First-principles data

| Crystal | Symmetry | Theory | Remark | Enthalpy of formation [eV per atom] |
|---|---|---|---|---|
| Ti$_4$IrAg | P4/mmm | MS0 | - | -0.44 |
| HfPt$_2$S$_3$Se$_3$ | Cm | LDA | doubtful: it includes the strain energy of another functional's geometry | -0.78 |
| Pb$_2$Zn$_2$S$_3$Se | R$\bar{3}$m | PET-OMAD-S (machine-learned potential) | - | -0.48 |
| Mg$_2$Pd$_3$Zn | P4/mmm | r²SCAN | - | -0.68 |